Computed values

r2SCAN meta-GGA run on RhAl in Pm-3m, dissolved Ta, rich limits set by the pure elements or spontaneous vacancies, ignoring other compounds (remark: this method missed its lab check; may not be converged with the cell's size; this route is in doubt) finished: equilibrium activation energy for diffusion by the Al vacancy mechanism, relative to its most stable site (Rh-rich limit) = 3.24 eV, Q (V_Al mechanism, equilibrium, Al-rich, from the most stable site) = 5.07 eV
G0W0@ωB97X-D3(BJ)//ωB97X-D3(BJ) run on gaseous FeI(CO)3, name: tricarbonyliodoiron (remark: not checked against measurements; a ground state's spin is unsure) finished: E_B of occupied level 7 (numbered from the HOMO, degenerate levels grouped) = 9.4 eV, E_B of occupied level 8 (numbered from the HOMO, degenerate levels grouped) = 9.6 eV, E_B of occupied level 9 (numbered from the HOMO, degenerate levels grouped) = 9.7 eV, E_B of occupied level 10 (numbered from the HOMO, degenerate levels grouped) = 9.8 eV, E_B of occupied level 11 (numbered from the HOMO, degenerate levels grouped) = 10.1 eV, E_B of occupied level 12 (numbered from the HOMO, degenerate levels grouped) = 10.2 eV